## PdSe2 (Pa-3), started as Pbca
r2SCAN+rVV10 results
compression modulus: 98 GPa

## fluorite-type MgF2 (Fm-3m)
GW (G₀W₀@PBE) results
theoretical E_g: 10.44 eV
experiment: MgF2 (P42/mnm): band gap 12.2 eV

## orthorhombic Mg2RuO4 (#64)
SevenNet-0 (machine-learned potential) results
E_form: -1.71 eV atom⁻¹

## WReO6, sheet, +2.4% biaxial strain in its plane
GGA-PBE results
strain energy per atom: 20.02 meV atom⁻¹
mean in-plane stress (σ_xx + σ_yy)/2 (negative in compression): 7.188 N/m

## W3S4Se2, free-standing 2D crystal, in-plane ε_xx = ε_yy = +2.4%
GGA-PBEsol results
hole effective mass (harmonic mean over directions): 2.072 m₀
strain energy per atom: 17.04 meV atom⁻¹
mean in-plane stress (σ_xx + σ_yy)/2 (negative in compression): 3.789 N/m

## monoclinic In2AlAs3 (#6)
GGA-PBE results
remark: doubtful: the gap is so narrow that the bands may be inverted
conduction-band effective mass: 0.03 m₀

## SnSi7C8 (R3m)
SevenNet-0 (machine-learned potential) results
average volume per atom: 11.2 Å³/atom

## tetragonal barium titanium oxide (#99), (001) plane strained biaxially by -1%
GGA-PBEsol results
theoretical E_g: 1.79 eV
experiment: unstrained BaTiO3 (P4mm): band gap 3.4 eV (bulk)